DFT results

formula & space group & system & method & result \\
\hline
Nb2FeCa3O9 & P-3m1 & - & MS-B86bl & density of states within about 0.4 eV of the Fermi level 0.147 states/eV per atom; spin polarisation near the Fermi level -95.92 %; largest spin moment on one atom 3.811 μB \\
Sc4SbTe3 & Fmmm & - & MS-B86bl & density of states within about 0.4 eV of the Fermi level 0.608 states/eV per atom \\
PtPdRb2O4 & P1 & - & r2SCAN meta-GGA & density of states within about 0.4 eV of the Fermi level 0.615 states/eV per atom; energy relative to the Amm2 order -0.788 meV/atom \\
PbFe2Ca3O9 & P-3m1 & - & DFT (PBEsol) & density of states within about 0.4 eV of the Fermi level 0.282 states/eV per atom; spin polarisation near the Fermi level -60.67 %; largest spin moment on one atom 2.310 μB \\
V2Ta2NiCo6 & P3m1 & biaxially strained by -4.5% in the (0001) plane & rMS-RPBEl & density of states within about 0.4 eV of the Fermi level 0.766 states/eV per atom \\
Cu3W & I4/mmm & - & r2SCAN meta-GGA & density of states within about 0.4 eV of the Fermi level 0.567 states/eV per atom \\
Ni2RhIr5Zr8 & Cm & - & r2SCAN meta-GGA & density of states within about 0.4 eV of the Fermi level 0.673 states/eV per atom \\
Sc8AsP5Te2 & Immm & - & r2SCAN meta-GGA & density of states within about 0.4 eV of the Fermi level 0.278 states/eV per atom \\